Task: estimate the r2SCAN meta-GGA result for A15 AuTi₃.
Answer: shortest Ti–Ti bond length 2.54 Å and minimum Ti–Au interatomic distance 2.84 Å